Calculated properties

Al3In2As4Sb (space group I-4m2), point defect Sn_As (site 2 of 2), 1 in 12 by r2SCAN → calculated largest Eg near the Fermi energy 0.799 eV, calculated energy of the lowest unoccupied state relative to the highest occupied state 0.000 eV